First-principles data

clean amorphous Al2O3, reaction Hf(NEtMe)4 → Hf(NEtMe)3* + NEtMe* (Hf(NEtMe)4 = tetrakis(ethylmethylamido)hafnium), 1.11 nm² periodic slab, gas held at 10 Pa by transition-state theory on ωB97M-V//r²SCAN+rVV10 (remark: r2SCAN+rVV10 missed its lab check on sticking probabilities; an unconfirmed saddle; crowded by its periodic images; includes a rearrangement of the surface; one patch of a glass that a learned potential made; with estimated vibrations) => Arrhenius activation energy of the reaction from the adsorbed state (250 °C) 1.33 eV, log10 of the rate constant of the reaction from the adsorbed state in s⁻¹ (250 °C) 1.5, log10 of the forward rate per site in s⁻¹, ignoring the reverse reaction (250 °C) 1.5
amorphous Si3N4 with 4.3 NH2 and 4.3 NH per nm², reaction N-H* + MoOF4 → N-MoOF3* + HF at a full inhibitor layer of acetylacetone (enol) (bound by Hacac + NH2* → C5H7O2* + NH3; 3.4 per nm²), 1.16 nm² cell, gas at 10 Pa by transition-state theory on r²SCAN+rVV10 (remark: not checked against measurements; from a constrained structure, not a true saddle; its edge-sharing tetrahedra may be unusually reactive; one patch of a glass that a learned potential made; the slab has a lower form; with estimated vibrations) => Arrhenius activation energy of the reaction from the adsorbed state (400 °C) 1.81 eV, log10 of the prefactor of the reaction from the adsorbed state in s⁻¹ (400 °C) 13.2, log10 of the rate constant of the reaction from the adsorbed state in s⁻¹ (400 °C) -0.3, log10 of the reverse rate constant in s⁻¹ (400 °C) 11.6, log10 of the reaction probability per collision (400 °C) -7.2
OH-covered Cu2O(100) (5.6 bridging OH per nm²), a model for native Cu oxide, reaction [C2H3O2]* + Ru(tmm)(CO)3 → [C2H3O2]Ru(tmm)(CO)2* + CO (Ru(tmm)(CO)3 = tricarbonyl(trimethylenemethane)ruthenium) at a full inhibitor layer of acetic acid (bound by AcOH + OH* → C2H3O2* + H2O; 5.6 per nm²), less one molecule per cell,, 1.43 nm² periodic slab, gas held at 10 Pa by transition-state theory on optB88-vdW//r²SCAN+rVV10 (remark: not checked against measurements; an unconfirmed saddle; with estimated vibrations) => Arrhenius activation energy of the reaction from the adsorbed state (250 °C) 2.08 eV, log10 of the rate constant of the reaction from the adsorbed state in s⁻¹ (250 °C) -7.7, log10 of the reverse rate constant in s⁻¹ (250 °C) 7.7, log10 of the reaction probability per collision (250 °C) -18.0
Ru (0001), bare, reaction SiH2(NEt2)2 → C8H21N2Si* + H* (by C-H scission; SiH2(NEt2)2 = bis(diethylamino)silane) at a full inhibitor layer of (dimethylamino)trimethylsilane (bound by SiMe3(NMe2) → SiC5H14N* + ½ H2; 1.9 per nm²), 1.57 nm² periodic slab, gas held at 10 Pa by transition-state theory on optB88-vdW//r²SCAN+rVV10 (remark: not checked against measurements; an unconfirmed saddle; the inhibitors move aside, over an unknown barrier; with estimated vibrations) => Arrhenius activation energy of the reaction from the adsorbed state (250 °C) 0.69 eV, log10 of the rate constant of the reaction from the adsorbed state in s⁻¹ (250 °C) 4.8, log10 of the reverse rate constant in s⁻¹ (250 °C) 6.3, log10 of the reaction probability per collision (250 °C) -8.5
disordered RuO2 adlayer on Ru(0001) with surface OH coverage of 3.8 per nm² (model of native RuOx on Ru), reaction O-H* + SiMe2(NMe2)2 → O-SiMe2(NMe2)* + HNMe2 (SiMe2(NMe2)2 = bis(dimethylamino)dimethylsilane), 1.57 nm² periodic slab, gas held at 10 Pa by transition-state theory on r²SCAN+rVV10 (remark: this method missed its lab check on sticking probabilities; a higher saddle may lie on the way; includes a change of the surface's moments; includes a rearrangement of the surface; its electronic state is in doubt; one patch of a glass that a learned potential made; with estimated vibrations) => Arrhenius activation energy of the reaction from the adsorbed state (250 °C) 0.58 eV, log10 of the prefactor of the reaction from the adsorbed state in s⁻¹ (250 °C) 14.2, log10 of the rate constant of the reaction from the adsorbed state in s⁻¹ (250 °C) 8.7
bare TiN(100), reaction WF6 → WF5* + F* at a full inhibitor layer of acetylacetone (enol) (bound by Hacac → C5H7O2* + ½ H2; 3.4 per nm²), less one molecule per cell,, 1.78 nm² cell, gas at 10 Pa by transition-state theory on optB88-vdW//r²SCAN+rVV10 (remark: not checked against measurements; from a constrained structure, not a true saddle; its electronic state is in doubt; the adsorbed precursor is ionized, so this holds only at about one per cell; the rate leaves out the wait in a deeper state, so may be far too fast; the top may be a constrained point on the way into the layer; with estimated vibrations) => Arrhenius activation energy of the reaction from the adsorbed state (400 °C) 0.46 eV, log10 of the rate constant of the reaction from the adsorbed state in s⁻¹ (400 °C) 8.7
α-cristobalite SiO2(101) with 4.9 NH2 per nm², reaction NH2* + aniline → NHPh* + NH3, 1.63 nm² cell, gas at 10 Pa by transition-state theory on optB88-vdW//r²SCAN+rVV10 (remark: r2SCAN+rVV10 missed its lab check on sticking probabilities; the slab has a lower form; the surface is metastable, as it has a lower form) => Arrhenius activation energy of the reaction from the adsorbed state (250 °C) 1.42 eV, log10 of the rate constant of the reaction from the adsorbed state in s⁻¹ (250 °C) -2.0, log10 of the reverse rate constant in s⁻¹ (250 °C) -1.6, log10 of the reaction probability per collision (250 °C) -12.2
bare Mo(110), reaction Hf(NMe2)4 → C8H23HfN4* + H* (by C-H scission; Hf(NMe2)4 = tetrakis(dimethylamido)hafnium) at a full inhibitor layer of butanal (bound by butanal → C4H7O* + ½ H2; 5.9 per nm²), less one molecule per cell,, 1.54 nm² cell, gas at 10 Pa by transition-state theory on rev-vdW-DF2//r²SCAN+rVV10 (remark: not checked against measurements; with estimated vibrations) => Arrhenius activation energy of the reaction from the adsorbed state (250 °C) 2.05 eV, log10 of the rate constant of the reaction from the adsorbed state in s⁻¹ (250 °C) -10.6, log10 of the reaction probability per collision (250 °C) -24.8